r2SCAN+rVV10 predicts that WTe2(001) grown on Ti5Si3(10-11) has a work of separation of 1.32 J/m², a shortest distance across of 2.71 Å and a contact potential of 0.856 eV. r2SCAN+rVV10 predicts that ZrW2(111) grown on Ti(0001) has a work of separation of 5.82 J/m², a shortest distance across of 2.65 Å and a contact potential of 0.517 eV. r2SCAN+rVV10 gives Ni2Si(001) grown on Mg(10-11) a work of separation of 3.16 J/m², a shortest distance across of 2.52 Å and a contact potential of 0.836 eV. r2SCAN+rVV10 predicts that Ni(111) on WO3(010) (monoclinic tungsten trioxide structure) (remark: this method failed a lab check: a work of adhesion's change between two substrates) has a work of separation of 0.930 J/m², a work of adhesion (at most twice the metal's surface energy) of 0.932 J/m² and a contact angle of 129 degrees. r2SCAN+rVV10 predicts that PtSi(011) grown on Zr3AlN(001) has a work of separation of 3.47 J/m², a shortest distance across of 2.45 Å and a contact potential of 1.08 eV. r2SCAN+rVV10 predicts that Li3P(0001) grown on InP(111)A, coincidence cell 2 has a work of separation of 1.33 J/m², a shortest distance across of 2.49 Å and an interface dipole of -1.33 eV. r2SCAN+rVV10 gives CdF2(111) grown on Ar(111), coincidence cell 4 a work of separation of 0.156 J/m², a shortest distance across of 3.33 Å and an interface dipole of 0.298 eV. r2SCAN+rVV10 predicts that BP(110) grown on MgB4(101) has a work of separation of 1.90 J/m², a shortest distance across of 1.90 Å and an interface dipole of 2.03 eV. r2SCAN+rVV10 gives rhombohedral LaAlO3(11-20) grown on BeSe(110) a work of separation of 1.66 J/m², a shortest distance across of 1.57 Å and an interface dipole of -2.06 eV. r2SCAN+rVV10 gives ZnSe(110) grown on RuAl2(001), coincidence cell 2 a work of separation of 1.22 J/m², a shortest distance across of 2.45 Å and an interface dipole of 0.0133 eV. r2SCAN+rVV10 gives Fm-3m LaSe(100) on P-3m1 SrMg2N2(10-11), fit 2 (remark: this method failed a lab check: work of separation) a work of separation of 0.562 J/m². r2SCAN+rVV10 gives Fm-3m SnF3(111) on P63/mmc MoS2(0001) a work of separation of 0.168 J/m², a shortest distance across of 3.10 Å and an interface dipole of 0.265 eV. r2SCAN+rVV10 gives Nb2GaC(0001) grown on ZrGe(110) a work of separation of 3.38 J/m², a shortest distance across of 2.62 Å and a contact potential of 1.03 eV. r2SCAN+rVV10 gives AlGaAs2(100) [zincblende (110)] grown on InN(11-20) a work of separation of 1.54 J/m², a shortest distance across of 1.84 Å and an interface dipole of 0.524 eV. r2SCAN+rVV10 gives hexagonal BN(0001) grown on Sb2Te3(0001) a work of separation of 0.287 J/m², a shortest distance across of 3.67 Å and an interface dipole of -0.279 eV. r2SCAN+rVV10 predicts that P21/m HfTe3(001) on P63/mmc La(0001) has a work of separation of 2.09 J/m², a shortest distance across of 3.21 Å and a contact potential of 1.48 eV. r2SCAN+rVV10 predicts that Fm-3m Au(111) on R-3m Bi(0001), fit 2 has a work of separation of 1.12 J/m², a shortest distance across of 2.76 Å and a contact potential of 1.05 eV. r2SCAN+rVV10 gives Al(111) grown on Lu2WO6(001) (remark: this method failed a lab check: work of separation) a work of separation of 1.47 J/m². r2SCAN+rVV10 predicts that Pt(111) grown on Au(111) has a work of separation of 2.98 J/m², a shortest distance across of 2.66 Å and a contact potential of 0.564 eV. r2SCAN+rVV10 predicts that I41/amd Sn(101) on I41md TaAs(101) has a work of separation of 1.87 J/m², a shortest distance across of 2.69 Å and a contact potential of -0.509 eV. r2SCAN+rVV10 predicts that P-4m2 AlInAs2(112) [zincblende (110)] on Ia-3 Dy2O3(110) has a work of separation of 0.956 J/m², a shortest distance across of 1.78 Å and an interface dipole of 2.21 eV. r2SCAN+rVV10 gives P-3m1 MgBe2N2(10-11) on F-43m CdS(100) a work of separation of 0.658 J/m², a shortest distance across of 2.35 Å and an interface dipole of -0.737 eV. r2SCAN+rVV10 predicts that Ba2ZrO4(001) grown on Tl2PtCl6(100) has a work of separation of 0.329 J/m², a shortest distance across of 2.43 Å and an interface dipole of -1.25 eV. r2SCAN+rVV10 gives YNiBi(100) grown on HgCdTe2(001) [zincblende (100)] a work of separation of 1.42 J/m², a shortest distance across of 2.56 Å and an interface dipole of -0.597 eV. r2SCAN+rVV10 predicts that AgInSe2(110) grown on InAs(110) has a work of separation of 1.11 J/m², a shortest distance across of 2.53 Å and an interface dipole of 0.351 eV. r2SCAN+rVV10 predicts that SrNb4O6(001) grown on ZrN(100) has a work of separation of 1.35 J/m², a shortest distance across of 2.37 Å and a contact potential of 0.698 eV. r2SCAN+rVV10 predicts that Mo2C(101) grown on CaAgP(0001) (remark: this method failed a lab check: work of separation) has a work of separation of 2.61 J/m². r2SCAN+rVV10 predicts that K2O(110) grown on HfSe3(001), coincidence cell 2 has a work of separation of 0.606 J/m², a shortest distance across of 3.32 Å and an interface dipole of -2.71 eV. r2SCAN+rVV10 predicts that Cu(100) grown on HfC(100) has a work of separation of 2.48 J/m², a shortest distance across of 1.99 Å and a contact potential of 0.535 eV. r2SCAN+rVV10 gives cubic LaAlO3(110) grown on AlGaN2(100) [wurtzite (11-20)], coincidence cell 2 a work of separation of 2.18 J/m², a shortest distance across of 1.78 Å and an interface dipole of -0.664 eV. r2SCAN+rVV10 predicts that TaSe3(001) grown on NiSi2(111) has a work of separation of 0.728 J/m², a shortest distance across of 2.38 Å and a contact potential of 0.957 eV. r2SCAN+rVV10 predicts that Fm-3m Pt(100) on Pm-3n Mo3Ge(100), fit 3 has a work of separation of 5.24 J/m², a shortest distance across of 2.42 Å and a contact potential of 1.76 eV.